Calculated properties

LDA gives Rh4Ti (#139) an atomic volume of 13.5 Å³ per atom.